DFT results

formula & space group & case & theory & valence band maximum below the vacuum level [eV] \\
\hline
tetragonal GeSiC(110) surface & I4$_1$md & d$_{slab}$ = 7.1 Å & mBEEF & 5.59 \\